Calculated properties

formula & space group & system & functional & computed energy gap [eV] \\
\hline
MgNa$_2$SiSe$_4$ & Fmm2, no. 42 & - & DFT-HSE06 & 2.47 \\
(110) NiAlS$_2$ surface & I$\bar{4}$2d, no. 122 & slab thickness = 3.7 Å & HSEsol & 2.84 \\